Simulation summary

crystal	space group	method	theoretical energy band gap [eV]
NH4CsF2	#62	hybrid DFT (HSE06)	7.72